DFT-PBEsol run on HfOsAs (hafnium osmium arsenide) in P-62m, no. 189, (10-10) face, 22.5 Å slab (remark: doubtful: the cells may differ in a second way, such as a distortion that only some of them made, so their differences needn't come from the stated change) finished: mean density of states in a window of roughly ±0.2 eV centred on E_F = 0.544 states/eV per atom
DFT-PBEsol run on Ta2NbMo3 intermetallic in P4/mmm, no. 123, neutral Mo antisite on the Nb site, 24-atom supercell, referenced to the pure elements finished: defect formation energy = 0.0 eV
DFT-PBEsol run on HfZrCoNi intermetallic in Amm2, no. 38, (110) face, 7.6 Å slab finished: mean density of states in a window of roughly ±0.2 eV centred on E_F = 0.890 states/eV per atom
DFT-PBEsol run on FeNi2 intermetallic in P-3m1, no. 164, Li substitutional on Ni, on 1 of 18 sublattice sites finished: unit-cell edge length a = 2.468 angstrom, c = 6.059 angstrom, doped-site bond distance d_avg, averaged over the 12 nearest neighbours = 2.484 angstrom, volume change per atom = 0.095 %
DFT (r2SCAN) run on F2 O4 Pb2 Se1 in C2/c, no. 15, N substitutional on O (site 1 of 2), on 1 of 16 sublattice sites (remark: doubtful) finished: calculated largest gap near E_F = 2.061 eV
r2SCAN+D3(BJ) run on PdSnS4 in P2/m finished: volume = 21 Å³/atom
DFT (r2SCAN) run on Bi2Se3 (bismuth selenide) in P-1, no. 2, neutral Se vacancy (4-fold site), 30-site supercell finished: average nearest-neighbor outward relaxation at the defect site = -0.106 angstrom, maximum displacement of a host atom from its unrelaxed position = 0.280 angstrom
r2SCAN+D3(BJ) run on I8 Pd4 Se3 Te1 in Cm, no. 8 finished: mean density of states in a window of roughly ±0.4 eV centred on E_F = 0.220 states/eV per atom